The solute element W at the (0001)-oriented free surface of ruthenium metal (Ru) [No. 194] (dense-packed B step with triangular microfacets, non-reconstructed (01-19) vicinal with an A-B-A-B step sequence and 10.5 Å mean step spacing, hcp-site W_ad on the terrace, one every 8.1 Å of step) was studied in DFT (PBEsol) (remark: converged only to about 0.04 eV), where its work function minus that of the bare surface equals -0.29 eV.
The solute W on the (111) surface of Rh [Fm-3m] (unreconstructed, with the B step (close-packed, with a triangular microfacet), on the vicinal (332) surface with terraces 12.3 Å wide, one W per 8.0 Å of step, with W in place of a top-layer Rh atom in the terrace's middle) was studied in DFT (PBEsol) (remark: converged only to about 0.04 eV), where its work function minus that of the bare surface equals 0.09 eV.
Within DFT (PBEsol), the solute element Co at the (111)-oriented free surface of copper (Cu) [No. 225] (stepped (332) slab, no reconstruction, step type: B (close-packed, triangular microfacet), terrace width: 11.7 Å, coverage: 1 Co per 7.6 Å of step, adatom site: terrace hcp) (remark: converged only to about 0.04 eV) is found to have a work function minus that of the bare surface of -0.36 eV.